Calculated properties

With DFT-PBEsol, we obtain for Sb3AsNb4O16 (P1) a bulk modulus of 63 GPa.
With PET-OMat-S (machine-learned potential), we obtain for PbCd<sub>4</sub>S<sub>3</sub>Se<sub>2</sub> (C2/m, No. 12) a bulk modulus of 57 GPa.
With DFT-PBEsol, we obtain for Ba<sub>2</sub>AuP (Fm-3m, No. 225) a bulk modulus of 44 GPa.
With DFT-PBEsol, we obtain for FrCsAgInCl<sub>6</sub> (F-43m, No. 216) a bulk modulus of 32 GPa.